Compound  Symmetry  System  Theory  Remark  Result
clean tungsten (110) surface  -  reaction HfCp2Cl2 → HfC10H8Cl* + H* + H* + Cl* (in which further bonds part too; HfCp2Cl2 = dichlorobis(cyclopentadienyl)hafnium), 1.13 nm² surface unit cell  rev-vdW-DF2//r²SCAN+rVV10  r2SCAN+rVV10 missed its lab check on barriers; other bonds change too; the adsorbed molecule has a nearly broken bond; the saddle covers only part of the step; the saddle may be that of another motion  ΔE‡ (from the adsorbed state) 0.02 eV
wurtzite ZnO with 33.3% Be on the cation sublattice  -  cell and ions relaxed to zero stress, one Zn32Be16O48 SQS cell, single ferroelectric domain  r²SCAN+rVV10  this method missed its lab check  piezo coefficient d33 7.3 pm/V; piezo coefficient d31 -3.7 pm/V; piezo coefficient d15 -7.0 pm/V; d33,f piezo coefficient of a clamped thin film (c-axis direction) 4.01 pm/V
mono-H-terminated Ge(100)-(2×1) (one H bonded to each dimer atom)  -  etch step (*Ge)2(*GeH)GeH + H2O(g) → (*Ge)(*GeH)GeH(OH) + *GeH (H2O breaking the Ge-Ge back bond), surface unit cell of 1.28 nm²  transition-state theory on HSE06-D3(BJ)//r²SCAN+rVV10  r2SCAN+rVV10 missed its lab check on barriers  log10 of the reaction rate per free site (s⁻¹) from the gas at 1 Torr and 25 °C -23.2; log10 of the reaction rate per free site (s⁻¹) from the gas at 1 Torr and 250 °C -12.2; log10 of the reaction rate per free site (s⁻¹) from the gas at 1 Torr and 600 °C -6.2; log10(k/s⁻¹) from the adsorbed state at 25 °C -17.5; log10(k/s⁻¹) from the adsorbed state at 250 °C -5.2
MoCl5* → MoCl4* + Cl* on Mo(110) precovered with 10.7 Si/nm²  -  1.12 nm² surface supercell  harmonic transition-state theory on RPBE//rev-vdW-DF2  an adsorbed state may be short-lived; it may split as it lands; no saddle, as the path falls straight to the products; may be too fast, as any rise to the separated fragments isn't counted  base-10 logarithm of the forward reaction rate constant in s⁻¹ at 200 °C 10.7; base-10 logarithm of the forward reaction rate constant in s⁻¹ at 300 °C 10.9; base-10 logarithm of the forward reaction rate constant in s⁻¹ at 400 °C 11.1
β-Si3N4  P63/m  Mg on Si's site next to O on N's site, charge +1, spin 1, on the N site with 3 Si at a mean 1.74 Å, about C1 symmetry, nucleus: N with 3 Si at 1.74 to 1.77 Å, 2.84 Å from the atom with the most spin  PBEsol on HSE06 geometries  -  isotropic ¹⁴N hfcc 2.61 MHz; ¹⁴N anisotropic hyperfine constant b (A∥ = a + 2b) 3.19 MHz; ¹⁴N quadrupole coupling constant e²qQ/h -1.08 MHz; local spin population from Voronoi analysis 0.121 electrons
gas-phase CH2FCHF fragmentation yielding CH2F and CHF  -  parent molecule: 1,2-difluoroethyl radical  r²SCAN-D4//ωB97X-D3(BJ)  not checked against measurements  dissociation energy at 0 K 3.87 eV
process HF + Si(OH)3(OGe(OH)3) → Si(OH)4 + GeF(OH)3 in the aqueous phase  -  1 mol dm⁻³ in pure water, undissociated forms, no explicit solvent  ωB97M-V/SMD//B3LYP-D4  checked against only a few measurements; the continuum hydrates HF too weakly  change in Gibbs energy on reaction at 25 °C -26.5 kJ mol⁻¹; electronic energy of reaction -12.9 kJ mol⁻¹
fluorinated α-Al2O3(0001), θ(F) = 15.3 nm⁻²  -  reaction Al* + 3 F* + 2 Hacnac(g) → Al vacancy + AlF(acnac)2(g) + 2 HF(g) (acnac = 4-iminopent-2-en-2-olate) at a top Al atom (originally bonded to 3 O and 3 F), surface unit cell of 1.37 nm²  rev-vdW-DF2//r²SCAN+rVV10  r2SCAN+rVV10 missed its lab check on which materials etch  overall energy of reaction per atom etched 3.32 eV
polar dissociation of an isolated ZrF(NH2) molecule to Zr(NH2)⁺ and F⁻ by electron impact  -  -  PBE0-D3(BJ)//ωB97X-D3(BJ)  not checked against measurements; a ground state's spin is unsure  thermochemical reaction threshold ΔE(0 K) 9.39 eV
diffusion of the Mo vacancy along the coincidence interface of tetragonal MoSi2(110) with Si-terminated 3C-SiC(111)  -  periodic interface cell with 4:9 surface cells, 0.1° between the lattices, SiC strain -2% × -2.3%  r²SCAN  this method missed its lab check; an idealized interface; may depend on the cell's width  migration barrier along [-111] 3.67 eV; in-plane diffusion barrier normal to [-111] 3.93 eV; lowest-direction migration energy relative to bulk -2.23 eV; migration barrier in the easiest direction minus the bulk's, plus the segregation energy -3.83 eV
wurtzite zinc(II) oxide  P6_3mc  indium substituting for zinc, defects of charge +1 at 1×10²⁰ cm⁻³, no scattering by free electrons or holes, mean over crystal directions  r²SCAN + T-matrix and Boltzmann transport  this method missed its lab check on dopants that give free carriers  LTC at 300 K with the defect modelled solely by its mass difference ΔM 41.2 W/(m·K)
cadmium metal  P6_3/mmc  1/3[-1-123](11-22) slip  PBEsol on r²SCAN geometries  not checked against measurements  γ_us (normal and lateral relaxation) 336 mJ/m²
the reaction COOH* → CO2* + H* on Si-terminated IrSi(011) (axes b < a < c)  -  -  rev-vdW-DF2  not checked against measurements  ΔE_r (each adsorbed species calculated separately) -0.11 eV
gas-phase reaction V(NtBu)(OiPr)3 → V(NtBu)H(OiPr)2 + Me2CO  -  -  ωB97M(2)//PBE0-D3(BJ)  not checked against measurements; the saddle lies below the separated products  ΔH^‡(298 K), single step 172.9 kJ mol⁻¹
amorphous In-Ga-Zn oxide (In:Ga:Zn = 2:1:2)  -  Zn atom (bonded to 4 O; 2.69 Å from the defect) at an O vacancy holding two H (charge +2; as one H on metal and a hydroxyl; the missing O was bonded to 2 In and 2 Zn; nearest metals In at 2.2 Å, In at 2.6 Å, Zn at 2.7 Å, Zn at 3.0 Å and In at 3.8 Å)  r²SCAN  such values missed their lab check; a learned potential made the glass; the structure isn't a minimum in HSE06; the sign means little, as η is near 1  QCC C_Q for Zn-67 -36.9 MHz; quadrupolar asymmetry 0.94
a shorted capacitor of tetragonal (P4mm) BaTiO3 (001) between Cr(001) electrodes  -  16 cation planes thick, ending in TiO2 below and BaO above, bcc Cr strained to fit the film, single domain, polarized away from the top interface, planes counted from the interface that the polarization points away from  r²SCAN+rVV10  not checked against measurements; an interface reacted  out-of-plane polar offset Δz(cation–anion) at cation plane 7 0.14 Å; out-of-plane polar offset Δz(cation–anion) at cation plane 8 0.15 Å; out-of-plane polar offset Δz(cation–anion) at cation plane 9 0.14 Å; out-of-plane polar offset Δz(cation–anion) at cation plane 10 0.15 Å; out-of-plane polar offset Δz(cation–anion) at cation plane 11 0.13 Å; out-of-plane polar offset Δz(cation–anion) at cation plane 12 0.14 Å